Simulation summary

Q: What does DFT-PBEsol give for ordered NiSi0.5Ge0.5 (Pmc21, No. 26)?
A: The electronic DOS in a window of about ±0.2 eV centered on the Fermi energy is 0.255 states/eV per atom.

Task: estimate the DFT-PBE result for InP (P-6m2, No. 187).
Answer: electronic DOS in a window of about ±0.2 eV centered on the Fermi energy 0.486 states/eV per atom, mean Fermi speed 8.331 10⁵ m/s and energy difference ΔE with respect to the zincblende phase 411.8 meV per atom

Task: estimate the DFT-r2SCAN result for ordered Si0.5Sn0.5 (Cm, No. 8) (remark: doubtful).
Answer: electronic DOS in a window of about ±0.2 eV centered on the Fermi energy 0.033 states/eV per atom

Q: What does DFT (LDA) give for LuSnPBr (R3m) (-1.5% uniaxial strain along [0001])?
A: The electronic DOS in a window of about ±0.2 eV centered on the Fermi energy is 0.633 states/eV per atom and the mean Fermi speed is 2.441 10⁵ m/s.

Task: estimate the DFT-PBE result for VAlO3 (R-3) (-4.5% biaxial strain in the (0001) plane, other dimensions held).
Answer: electronic DOS in a window of about ±0.2 eV centered on the Fermi energy 0.338 states/eV per atom, spin polarization near the Fermi level -89.36 % and largest single-site spin moment (m_max) 0.779 μB

Q: What does PBE+rVV10L give for alpha′-CoFe?
A: The electronic DOS in a window of about ±0.2 eV centered on the Fermi energy is 0.710 states/eV per atom, the mean Fermi speed is 3.886 10⁵ m/s, the spin polarization near the Fermi level is -56.64 % and the largest single-site spin moment (m_max) is 2.789 μB.
Experiment gives CoFe (Pm-3m) an ordered moment of 2.9 μB (for Fe, ordered alloy, neutron diffraction and magnetometer).

Task: estimate the DFT-PBEsol result for Ag2CuSn (P21/m, No. 11).
Answer: electronic DOS in a window of about ±0.2 eV centered on the Fermi energy 0.247 states/eV per atom

Task: estimate the DFT-PBE result for NbSnSe2Te2 (P2/m, No. 10) (with the lattice vectors of NbPtSe2Te2).
Answer: electronic DOS in a window of about ±0.2 eV centered on the Fermi energy 0.441 states/eV per atom

Task: estimate the DFT-PBE result for PtSe2 (P-3m1, No. 164) (with the lattice vectors of PtS2).
Answer: electronic DOS in a window of about ±0.2 eV centered on the Fermi energy 0.277 states/eV per atom and mean Fermi speed 5.332 10⁵ m/s

Q: What does DFT-PBE give for a free-standing 2D crystal of SnZrSe2Te2 (remark: doubtful)?
A: The electronic DOS in a window of about ±0.2 eV centered on the Fermi energy is 0.209 states/eV per atom.

Q: What does DFT-PBEsol give for NiAs-type TiTe (P63/mmc)?
A: The electronic DOS in a window of about ±0.2 eV centered on the Fermi energy is 0.634 states/eV per atom.

Q: What does DFT (LDA) give for Zr2Nb3C2N3 (I4mm, No. 107)?
A: The electronic DOS in a window of about ±0.2 eV centered on the Fermi energy is 0.375 states/eV per atom.

Q: What does revTPSS give for PtNi2Si6 (I4/mmm, No. 139) (4.5 GPa)?
A: The electronic DOS in a window of about ±0.2 eV centered on the Fermi energy is 0.286 states/eV per atom.

Task: estimate the DFT-PBE result for a sheet of NbMoS4 (+1.5% uniaxial strain in its plane, at right angles to a shortest lattice vector, other dimensions held).
Answer: electronic DOS in a window of about ±0.2 eV centered on the Fermi energy 0.467 states/eV per atom

Q: What does RPBE give for Fe3Ir2Co3Ga2 (P4mm)?
A: The electronic DOS in a window of about ±0.2 eV centered on the Fermi energy is 0.442 states/eV per atom, the spin polarization near the Fermi level is -29.16 % and the largest single-site spin moment (m_max) is 3.044 μB.

Task: estimate the DFT-PBE result for VTiGeSi3 (C2, No. 5).
Answer: electronic DOS in a window of about ±0.2 eV centered on the Fermi energy 0.350 states/eV per atom

Task: estimate the PW91 result for L21 TiFe2Sn (-1% biaxial strain parallel to (001)) (remark: doubtful).
Answer: electronic DOS in a window of about ±0.2 eV centered on the Fermi energy 0.116 states/eV per atom

Task: estimate the DFT-PBE result for MgCu4S5 (R3m).
Answer: electronic DOS in a window of about ±0.2 eV centered on the Fermi energy 0.803 states/eV per atom

Task: estimate the PBE+D3(BJ) result for stannite-type Cu2ZnGeTe4 (+0.8% biaxial strain parallel to (001)) (remark: doubtful).
Answer: electronic DOS in a window of about ±0.2 eV centered on the Fermi energy 0.108 states/eV per atom

Q: What does DFT-PBEsol give for NaCl-type ScAs?
A: The electronic DOS in a window of about ±0.2 eV centered on the Fermi energy is 0.138 states/eV per atom, the Drude plasma energy ħω_p averaged over directions is 3.143 eV and the product of resistivity and electron mean free path, averaged over directions is 36.84 10⁻¹⁶ Ω m².

Task: estimate the DFT-PBE result for Fe2Co2PtNi (P4mm, No. 99) (+1.2% biaxial strain parallel to (001)).
Answer: electronic DOS in a window of about ±0.2 eV centered on the Fermi energy 0.699 states/eV per atom, spin polarization near the Fermi level -58.41 %, largest single-site spin moment (m_max) 2.813 μB, E_strain 1.611 meV per atom and direction-averaged in-plane stress σ_ip (positive for tension) 1.879 GPa

Task: estimate the DFT-PBEsol result for GeSi3C (Cm, No. 8).
Answer: electronic DOS in a window of about ±0.2 eV centered on the Fermi energy 0.052 states/eV per atom

Task: estimate the DFT-PBE result for HfZr4N5 (Immm).
Answer: electronic DOS in a window of about ±0.2 eV centered on the Fermi energy 0.308 states/eV per atom

Q: What does DFT-PBEsol give for Ga2AsBi (P-4m2, No. 115) (with the lattice vectors of In2AsBi)?
A: The electronic DOS in a window of about ±0.2 eV centered on the Fermi energy is 0.473 states/eV per atom and the mean Fermi speed is 8.369 10⁵ m/s.

Q: What does DFT-PBE give for FeNi2TeO6 (R3, No. 146) ((0001) biaxial strain, ε_∥ = +2%, ε_⊥ = 0) (remark: not the ground state; doubtful)?
A: The electronic DOS in a window of about ±0.2 eV centered on the Fermi energy is 0.236 states/eV per atom, the spin polarization near the Fermi level is -89.46 %, the largest single-site spin moment (m_max) is 3.844 μB and the E_strain is 9.816 meV per atom.

Q: What does DFT-PBEsol give for ordered NiGe0.25Si0.75 (Pm, No. 6) (-2.4% biaxial strain parallel to (001))?
A: The electronic DOS in a window of about ±0.2 eV centered on the Fermi energy is 0.303 states/eV per atom, the E_strain is 13.31 meV per atom and the direction-averaged in-plane stress σ_ip (positive for tension) is -7.237 GPa.

Q: What does RPBE+D3 give for SnTe2 (P63mc, No. 186)?
A: The electronic DOS in a window of about ±0.2 eV centered on the Fermi energy is 0.498 states/eV per atom.

Q: What does DFT-PBEsol give for ordered Sn0.5Ge0.5 (P63/mmc, No. 194) (4 GPa)?
A: The electronic DOS in a window of about ±0.2 eV centered on the Fermi energy is 0.505 states/eV per atom and the enthalpy relative to the I-4m2 phase is 57.02 meV per atom.

Q: What does DFT-PBEsol give for Pd3Bi2CuSn2 (Pmm2, No. 25)?
A: The electronic DOS in a window of about ±0.2 eV centered on the Fermi energy is 0.456 states/eV per atom.

Task: estimate the SCAN result for ordered Hf0.6Zr0.4C (R-3m, No. 166) (-1% [0001] uniaxial strain).
Answer: electronic DOS in a window of about ±0.2 eV centered on the Fermi energy 0.128 states/eV per atom

Task: estimate the PW91 result for TiNbSi2 (Pmmm).
Answer: electronic DOS in a window of about ±0.2 eV centered on the Fermi energy 0.583 states/eV per atom and mean Fermi speed 4.796 10⁵ m/s

Task: estimate the DFT-PBEsol result for PbHgSTe (P4/mmm).
Answer: electronic DOS in a window of about ±0.2 eV centered on the Fermi energy 0.353 states/eV per atom